According to harmonic transition-state theory on optB88-vdW//rev-vdW-DF2, the reaction Me-amd* → CH3NC(CH3)NCH2* + H* on Al-terminated RuAl(100) (Me-amd: N,N'-dimethylacetamidinate) (remark: the same calculation in rev-vdW-DF2 missed its lab check on barriers) has a log₁₀ of the forward rate constant kf (s⁻¹) at 200 °C of -3.7, a log₁₀ of the forward rate constant kf (s⁻¹) at 300 °C of -0.9, a log₁₀ of the forward rate constant kf (s⁻¹) at 400 °C of 1.1 and a log10(k_rev/s⁻¹) at 300 °C, per site at unit coverages of 1.6.

At the harmonic transition-state theory on rev-vdW-DF2 level, the reaction C6H6* → cyclo[CCHCHCHCHCH]* + H* on Mo(321) (remark: this method missed its lab check on barriers) shows a log₁₀ of the forward rate constant kf (s⁻¹) at 200 °C of 5.7, a log₁₀ of the forward rate constant kf (s⁻¹) at 300 °C of 7.0, a log₁₀ of the forward rate constant kf (s⁻¹) at 400 °C of 8.0, a log10(k_rev/s⁻¹) at 300 °C, per site at unit coverages of 4.1 and a base-10 logarithm of the reactive sticking coefficient at 300 °C of 0.0.

According to harmonic transition-state theory on r²SCAN+rVV10//rev-vdW-DF2, the reaction HN(CH3)2* → CH3NHCH2* + H* on Ru(0001) (remark: the same calculation in rev-vdW-DF2 missed its lab check on barriers) has a log₁₀ of the forward rate constant kf (s⁻¹) at 200 °C of 7.0, a log₁₀ of the forward rate constant kf (s⁻¹) at 300 °C of 8.0, a log₁₀ of the forward rate constant kf (s⁻¹) at 400 °C of 8.7, a log10(k_rev/s⁻¹) at 300 °C, per site at unit coverages of 3.8 and a base-10 logarithm of the reactive sticking coefficient at 300 °C of 0.0.

At the harmonic transition-state theory on rev-vdW-DF2 level, HI* → H* + I* on Si-terminated tetragonal MoSi2(112) with 14.5 preadsorbed O atoms per nm² (simulation cell of 1.24 nm² in the surface plane) (remark: this method missed its lab check on clean surfaces' barriers; the surface itself rearranges; the layer has a lower arrangement that the search missed; may include a further rebuilding of the surface) shows a log₁₀ of the forward rate constant kf (s⁻¹) at 200 °C of 11.4, a log₁₀ of the forward rate constant kf (s⁻¹) at 300 °C of 11.7 and a log₁₀ of the forward rate constant kf (s⁻¹) at 400 °C of 11.8.

According to harmonic transition-state theory on rev-vdW-DF2, the reaction Ni(acac)* → Ni(CH3C(O)CHC(CH2)O)* + H* on Ni(111) (acac: acetylacetonate) (remark: this method missed its lab check on barriers) has a log₁₀ of the forward rate constant kf (s⁻¹) at 200 °C of 8.8, a log₁₀ of the forward rate constant kf (s⁻¹) at 300 °C of 9.4, a log₁₀ of the forward rate constant kf (s⁻¹) at 400 °C of 9.8 and a log10(k_rev/s⁻¹) at 300 °C, per site at unit coverages of 7.1.

At the harmonic transition-state theory on RPBE//rev-vdW-DF2 level, the reaction BC* → B* + C* on Ni-terminated δ-Ni2Si(100) (axes b < a < c) shows a log₁₀ of the forward rate constant kf (s⁻¹) at 200 °C of 2.2, a log₁₀ of the forward rate constant kf (s⁻¹) at 300 °C of 4.1, a log₁₀ of the forward rate constant kf (s⁻¹) at 400 °C of 5.5 and a log10(k_rev/s⁻¹) at 300 °C, per site at unit coverages of 8.8.

At the harmonic transition-state theory on optB88-vdW//rev-vdW-DF2 level, the bond scission of adsorbed C2H6 that gives C2H5* and H* on rhodium (111) (remark: the same calculation in rev-vdW-DF2 missed its lab check on barriers) shows a log₁₀ of the forward rate constant kf (s⁻¹) at 200 °C of 6.1, a log₁₀ of the forward rate constant kf (s⁻¹) at 300 °C of 7.1, a log₁₀ of the forward rate constant kf (s⁻¹) at 400 °C of 7.8, a log10(k_rev/s⁻¹) at 300 °C, per site at unit coverages of 8.0 and a base-10 logarithm of the reactive sticking coefficient at 300 °C of -4.0.

At the harmonic transition-state theory on optB88-vdW//rev-vdW-DF2 level, the elementary step *SiH2N(C(CH3)(NCH3))(CH3) → *SiHN(C(CH3)(NCH3))(CH3) + *H over IrSi(011) (Si-terminated, cell with b < a < c) (remark: the same calculation in rev-vdW-DF2 missed its lab check on barriers; the saddle has no imaginary mode on a rigid slab; the barrier may be too low, as DFT didn't follow the whole path) shows a log₁₀ of the forward rate constant kf (s⁻¹) at 200 °C of 10.2, a log₁₀ of the forward rate constant kf (s⁻¹) at 300 °C of 10.8, a log₁₀ of the forward rate constant kf (s⁻¹) at 400 °C of 11.2 and a log10(k_rev/s⁻¹) at 300 °C, per site at unit coverages of 6.8.

According to harmonic transition-state theory on r²SCAN+rVV10//rev-vdW-DF2, the bond scission of adsorbed CoHCl that gives CoCl* and H* on cobalt (0001) (remark: the same calculation in rev-vdW-DF2 missed its lab check on barriers) has a log₁₀ of the forward rate constant kf (s⁻¹) at 200 °C of 12.9, a log₁₀ of the forward rate constant kf (s⁻¹) at 300 °C of 12.9, a log₁₀ of the forward rate constant kf (s⁻¹) at 400 °C of 13.0 and a log10(k_rev/s⁻¹) at 300 °C, per site at unit coverages of 10.5.

According to harmonic transition-state theory on RPBE//rev-vdW-DF2, the reaction SiCl3N(C(CH3)(NCH3))(CH3)* → Me-amd* + SiCl3* on Si-terminated CoSi2(111) (Me-amd: N,N'-dimethylacetamidinate) (remark: a lower, chelated state may have been missed; only an estimate, as no saddle converged; the reactant is unbound in this method, so this means little) has a log₁₀ of the forward rate constant kf (s⁻¹) at 200 °C of 9.3, a log₁₀ of the forward rate constant kf (s⁻¹) at 300 °C of 10.4 and a log₁₀ of the forward rate constant kf (s⁻¹) at 400 °C of 11.1.

According to harmonic transition-state theory on optB88-vdW//rev-vdW-DF2, the reaction Ti(N(CH3)2)2(NH2)Cl2* → Ti(N(CH3)2)2(NH)Cl2* + H* on N/Ti-terminated TiN(100) (remark: the same calculation in rev-vdW-DF2 missed its lab check on barriers) has a log₁₀ of the forward rate constant kf (s⁻¹) at 200 °C of 1.3, a log₁₀ of the forward rate constant kf (s⁻¹) at 300 °C of 3.3, a log₁₀ of the forward rate constant kf (s⁻¹) at 400 °C of 4.7 and a log10(k_rev/s⁻¹) at 300 °C, per site at unit coverages of 5.8.

At the harmonic transition-state theory on optB88-vdW//rev-vdW-DF2 level, the elementary step SiBr2Cl* + * → SiBr2* + Cl* on C54-TiSi2(111) with Si termination (remark: the same calculation in rev-vdW-DF2 missed its lab check on barriers) shows a log₁₀ of the forward rate constant kf (s⁻¹) at 200 °C of 10.4, a log₁₀ of the forward rate constant kf (s⁻¹) at 300 °C of 10.8, a log₁₀ of the forward rate constant kf (s⁻¹) at 400 °C of 11.1 and a log10(k_rev/s⁻¹) at 300 °C, per site at unit coverages of 11.6.

At the harmonic transition-state theory on r²SCAN+rVV10//rev-vdW-DF2 level, CC(O)O* → CO2* + C* on Ir(111) (remark: the same calculation in rev-vdW-DF2 missed its lab check on barriers) shows a log₁₀ of the forward rate constant kf (s⁻¹) at 200 °C of 8.2, a log₁₀ of the forward rate constant kf (s⁻¹) at 300 °C of 9.2, a log₁₀ of the forward rate constant kf (s⁻¹) at 400 °C of 9.8 and a log10(k_rev/s⁻¹) at 300 °C, per site at unit coverages of 4.6.

According to harmonic transition-state theory on optB88-vdW//rev-vdW-DF2, the ligand-loss step Al(CH3CH(CH2)CH3)Cl_ads → AlCl_ads + CH3CH(CH2)CH3_ads on the Al/Ni-terminated NiAl(110) slab (remark: the same calculation in rev-vdW-DF2 missed its lab check on barriers) has a log₁₀ of the forward rate constant kf (s⁻¹) at 200 °C of 4.5, a log₁₀ of the forward rate constant kf (s⁻¹) at 300 °C of 5.8, a log₁₀ of the forward rate constant kf (s⁻¹) at 400 °C of 6.8 and a log10(k_rev/s⁻¹) at 300 °C, per site at unit coverages of 11.4.

At the harmonic transition-state theory on r²SCAN+rVV10//rev-vdW-DF2 level, the reaction N(CH3)2* + HI* → HN(CH3)2* + I* on W(110) (remark: the same calculation in rev-vdW-DF2 missed its lab check on barriers) shows a log10(kf/s⁻¹) at 200 °C, per site at unit coverages of 7.4, a log10(kf/s⁻¹) at 300 °C, per site at unit coverages of 8.4, a log10(kf/s⁻¹) at 400 °C, per site at unit coverages of 9.1 and a log10(k_rev/s⁻¹) at 300 °C, per site at unit coverages of -5.4.

According to harmonic transition-state theory on rev-vdW-DF2, the reaction Al(N(CH3)2)2(MeCp)* → Al(N(CH3)2)(MeCp)* + N(CH3)2* on Al/Sc-terminated Al3Sc(111) (remark: this method missed its lab check on barriers) has a log₁₀ of the forward rate constant kf (s⁻¹) at 200 °C of 7.7, a log₁₀ of the forward rate constant kf (s⁻¹) at 300 °C of 8.7, a log₁₀ of the forward rate constant kf (s⁻¹) at 400 °C of 9.4, a log10(k_rev/s⁻¹) at 300 °C, per site at unit coverages of 5.9 and a base-10 logarithm of the reactive sticking coefficient at 300 °C of 0.0.